Calculated properties

With r²SCAN, we obtain for Si$_{5}$Tc$_{3}$U$_{2}$ in P4/mnc a mean Bader charge on uranium atoms of 1.45 e, a mean Bader charge on technetium atoms of -0.48 e and a mean Bader charge on silicon atoms of -0.29 e. With r2SCAN+rVV10, we obtain for perfluoropentacene (C22F14) in P21/c a mean Bader charge on carbon atoms of 0.42 e and a mean Bader charge on fluorine atoms of -0.66 e.